DFT-PBEsol gives GePb₃ (space group C2/m, #12) an average Pb-site bond length (6 nearest neighbors) of 3.310 angstrom.

r2SCAN+D3(BJ) predicts that Zn2SnSiO6 (space group R3) has a V/N of 10.0 Å³ per atom.

optB88-vdW predicts that AlAsIn₂Sb₂ (space group I4̄m2, #119) has a VRH shear modulus G of 22.81 GPa, an E_Hill of 58.33 GPa, a c11 of 77.97 GPa, a c12 of 20.39 GPa, a c13 of 33.10 GPa and a c33 of 65.45 GPa.

optB86b-vdW predicts that Si₆TaTiV (space group P2, #3) (+2% biaxial strain in the (100) plane, other dimensions held) has a computed energy band gap of 0.00 eV.